DFT results

RPBE ΔSCF on r2SCAN+rVV10 geometries run on bare Co(0001), surface Co atom (bonded to 9 Co, and to Ga of the adsorbate; level with the adsorbate-free surface's top heavy atom; one of 3 alike) beside the adsorbed product of the step GaMe3 → GaMe2* + Me*, coverage 1.19 per nm² (remark: its lab check passed, but had no case like this; its calibration, in a metal, may not carry over; the product may have lower forms; about the mean of a spin-split line) finished: Co 2p3/2 core-level binding energy (CLBE, Fermi-level reference, aligned to one measured peak) = 778.19 eV
r2SCAN+rVV10 run on amorphous SiO2 with 4.1 F per nm², etch step (*O)3SiF + HCl(g) → (*O)2SiClF + *OH (HCl breaking the Si-O back bond), at the Si that starts bonded to F at 1.56, O at 1.61, O at 1.62 and O at 1.64 Å, whose 1.64 Å bond breaks, 1.45 nm² cell (remark: one patch of a glass that a learned potential made; one site of one small amorphous model; the surface is metastable, as it has a lower form) finished: equilibrium length of the product's new Si-Cl bond = 2.00 Å, equilibrium length of the product's new O-H bond = 0.96 Å
r2SCAN+rVV10 run on wurtzite-type AlN with calcium substituted on 16.7% and zirconium on 16.7% of the cation sites, (0001) film at +2% biaxial strain, one quasi-random Al32Ca8Zr8N48 cell, uniform polarization reversal through the layered hexagonal structure (remark: this method missed its lab check; real films switch at far lower fields) finished: theoretical intrinsic coercivity from the steepest slope of the polarization-reversal path, forward = 20.3 MV/cm, backward intrinsic coercive field (maximum-slope estimate from the switching path) = 20.5 MV/cm
rev-vdW-DF2 run on surface reaction CH3CHC_ads → CH2CHC_ads + H_ads on single-crystal Ir(100) (remark: this method missed its lab check) finished: ETS − EIS, with the adsorbed reactant as initial state = 0.64 eV
PBEsol on rescaled r2SCAN geometries run on copper (Cu) (Fm-3m, No. 225), Mn_Cu–Mn_Cu defect pair, 108-site supercell, 3.55 Å apart, on lattice sites 3.57 Å apart, sharing 4 host neighbours, parallel moments (remark: the same calculation in r2SCAN missed its lab check on indium's pairs in Cu and Ag) finished: pair binding energy (positive when binding is favorable) = 0.040 eV
B3LYP-D4/C-PCM with no outer waters run on aqueous [Zr(C5H8NO4)(OH)3(H2O)], distorted octahedral, singlet, ligand bound by 2 carboxyl O, protonated at amine N; ligand, in any protonation state: L-glutamate finished: bond distance from zirconium to the nearest carboxyl oxygen of the ligand = 2.170 Å, longest bond distance between Zr and a carboxyl O of the ligand = 2.200 Å, shortest distance from Zr to a coordinated hydroxide oxygen = 1.993 Å, largest Zr–O(hydroxido) bond distance = 2.052 Å, Zr–O(H2O) bond length = 2.333 Å
r2SCAN run on Ca interstitial in amorphous SiOCN with an H content of 11%, charge 0, mean over cells' lowest sites (remark: this method missed its lab check; the glass is a bond-switching model) finished: dNN of Ca = 2.26 Å
r2SCAN run on amorphous mixed oxide of indium, gallium and zinc in the atomic proportions 2:3:1, O atom (bonded to 2 In and 1 Ga; 2.40 Å from the defect) at an O vacancy holding two H (charge 0; as two H on metals; the missing O was bonded to 2 In and 2 Ga; nearest metals Ga at 2.2 Å, In at 2.3 Å, In at 2.4 Å, Ga at 2.5 Å and In at 3.4 Å) (remark: not checked against measurements; a learned potential made the glass; with the core hole its sign may differ) finished: initial-state contribution to the O 1s binding energy shift from the average over O atoms in the defect-free film = -0.01 eV, O 1s binding energy shift in the initial-state approximation, relative to the same atom without the defect = -0.32 eV
HSE06 on r2SCAN geometries run on amorphous indium-gallium oxide (1:2 In:Ga), O atom (bonded to 1 In and 2 Ga; 2.79 Å from the defect) at an O vacancy holding one H (charge +1; as H on metal; the missing O was bonded to 3 Ga; nearest metals Ga at 1.9 Å, Ga at 1.9 Å, Ga at 2.6 Å, In at 3.2 Å and Ga at 3.3 Å) (remark: such values missed their lab check; a learned potential made the glass) finished: nuclear quadrupole coupling constant C_Q of ¹⁷O = 5.63 MHz
DD-PBE0 on HSE06 geometries run on HfZrO4 (Pc), La on Zr's site next to Ta on Hf's site, polar orthorhombic phase, Hf and Zr in alternate (001) planes, charge -1, spin 1/2, about C1 symmetry, nucleus: Zr with 7 O at 2.04 to 2.26 Å, 3.45 Å from the atom with the most spin (remark: hardly checked against measurements for such a metal; the isotropic part lacks core polarization) finished: ⁹¹Zr anisotropic hyperfine coupling constant b (A∥ = a + 2b) = -0.43 MHz
ωB97M-V/SMD//B3LYP-D4 run on H3O⁺-assisted cleavage of the Ga–O bond by HF in water for the GaF2(H2O)-OGa(OH)2(H2O) cluster model of Ga2O3, 3 further explicit waters, etchant at 1 mol/L, its parts already together, a path on which the metal first binds the new group (remark: this method missed its lab check; the change with temperature is unreliable; the metal has fewer neighbors than in many solids, so may react far more easily than its film; the metal may hold too few waters; ωB97M-V's barriers on metals are below measured ones; forms with a further bridge, which can be much lower, were left out) finished: maximum Gibbs energy rise from the reactants or any minimum to a later transition state at 80 °C = 47.9 kJ/mol, log10 of the reaction rate per bond in 1/s from the Eyring equation at 80 °C with the preassociated etchant complex at 1 M = 5.8
PBEsol on HSE06 geometries run on aluminum nitride (AlN), B–Zr defect pair (B_Al–Zr_Al), charge 0, spin 1/2, about C1 symmetry, nucleus: Zr with 5 N at 2.08 to 2.77 Å, part of the defect and with the most spin (remark: not checked against measurements) finished: CQ(⁹¹Zr) = -24.0 MHz